Calculated properties

An iron interstitial defect (Fe_i) in YAG (YAG) was studied in r²SCAN (remark: a lower state may be missing), where its μ_Fe in the PAW sphere at defect charge state q = +2 equals 3.47 μ_B, its μ_Fe in the PAW sphere at defect charge state q = +1 equals 2.73 μ_B and its μ_Fe in the PAW sphere at defect charge state q = -1 equals 1.22 μ_B.